First-principles data

rev-vdW-DF2//r2SCAN+rVV10 predicts that Ta(NMe2)5 adsorbed on fluorinated anatase TiO2(101), with 5.2 terminal F and 5.2 bridging F per nm² (coverage 0.86 per nm², intact) (remark: not checked against measurements; the gap nearly closes, so it's sensitive to the cell and method) has an adsorbate binding energy Eb (more negative = stronger binding) of -1.44 eV. r2SCAN ΔSCF on HSE06 geometries gives an O atom (bonded to 1 Si at 1.62 Å and 1 Hf at 2.06 Å with an angle of 137°; 2.1 Å from the defect's centre; 0.3 Å into the amorphous HfO2 from the SiO2/HfO2 interface nearest the channel's upper face) at an O vacancy (charge +2; 0.9 Å into the amorphous HfO2 from the SiO2/HfO2 interface nearest the channel's upper face) in a stack of HfO2/SiO2/(110) Si heterostructure (remark: atoms' shifts narrowly missed their lab check; one small model of the interface; includes a wider rearrangement of the stack; a final state kept from drawing electrons into an empty level; includes this model's interface dipole) an O 1s core-level shift relative to the mean binding energy inside the defect-free amorphous SiO2 on the channel's upper face of -0.82 eV. HSE06//r2SCAN+rVV10 gives the reaction OH(surface) + HF(g) → F(surface) + H2O(g) on Si(111) with a full OH monolayer on the surface Si atoms, after 0.9 nm⁻² of the OH have been replaced by F (1.15 nm² surface cell) (remark: r2SCAN+rVV10 missed its lab check on metals) an average reaction energy from zero to this coverage of -0.34 eV. r2SCAN+rVV10 predicts that a single Cl adatom on monolayer h-BN has an adatom–B bond length (shortest) at the lowest-barrier diffusion transition state of 2.77 angstrom, a vertical distance above the clean surface's outermost atom at the saddle of the minimum-barrier hop of 2.72 angstrom, an atoms-in-molecules (AIM) charge at the saddle point of the minimum-barrier hop of -0.24 e and an absolute Hirshfeld spin moment of the adatom at the saddle point of the easiest hop of 0.70 Bohr magnetons.